Simulation summary

Si(100)-2×1 slab with one NH2 on every dimer atom on one side of the row and one H on every dimer atom on the other, reaction N-H* + SiH(NMe2)3 → N-SiH(NMe2)2* + HNMe2 (first ligand exchange), 1.18 nm² surface cell | RPBE//r2SCAN+rVV10 (remark: not checked against measurements) | adsorption energy before reaction (negative if bound): 0.44 eV | reaction energy (from the separated reactants to the separated products): 0.09 eV | reaction energy (from the separated reactants to the separated products, at the best site found): 0.22 eV | reaction energy (from the separated reactants to the adsorbed products, before desorption): 0.48 eV | desorption energy of the gaseous product: -0.39 eV
hydroxylated α-cristobalite SiO2(101) (4.9 OH/nm², single silanols), etch step (*CH2)SiF2(CH3) + H2O(g) → *CH3 + SiF2(CH3)(OH)(g) (H2O breaking the last Si-C back bond), 1.63 nm² supercell | HSE06-D3(BJ)//r2SCAN+rVV10 (remark: not checked against measurements) | adsorption energy before reaction (negative if bound): -0.71 eV | reaction energy (from the separated reactants to the separated products): -0.57 eV | reaction energy (from the separated reactants to the separated products, at the best site found): -0.63 eV | reaction energy (from the separated reactants to the adsorbed products, before desorption): -1.03 eV | desorption energy of the gaseous product: 0.46 eV